First-principles data

With DFT (PBEsol), we obtain for ordered Hf₁.₅Zr₀.₅OS [P3m1] a lowest optical phonon at the zone centre (negative if imaginary) of 69.47 cm⁻¹.
With WC, we obtain for AuIrS₂ [R3̄m] a calculated band gap of 0.94 eV.
Calculations on Ra₃BaO₄ [Cmmm] with DFT (PBEsol) (remark: doubtful) yield a mean electron mass of 0.49 m_e.
With PET-OMAD-S (machine-learned potential), we obtain for ordered Sc₀.₅Al₀.₅N [P3m1] (biaxial ε_∥ = -1.6%, (0001) plane) an energy relative to the unstrained cell of 4.339 meV/atom and a mean in-plane stress, positive in tension of -3.724 GPa.
Calculations on ordered Zn₀.₂₅Hg₀.₇₅S₀.₇₅Te₀.₂₅ [Pmn2₁] with r²SCAN+SOC yield a calculated smallest direct gap of 0.212 eV.
With vdW-DF3-opt2, we obtain for ordered Mg₀.₇₅Zn₀.₂₅Se₀.₂₅Te₀.₇₅ [Cm] (remark: doubtful: it includes the strain energy of another functional's geometry) an energy of formation of -0.83 eV/atom.
Calculations on BaIn₂Se₂Te₂ [Cccm] with r²SCAN+D3(BJ)-ATM yield a hole mass (harmonic mean over directions) of 0.762 m_e.
Calculations on PdAg₇ [Fm3̄m] with PBEsol+DMFT yield a largest lasting moment of a d shell in the paramagnet of 0.003 μB, a largest instantaneous moment of a d shell of 0.536 μB and a mass enhancement of the quasiparticles of 1.002.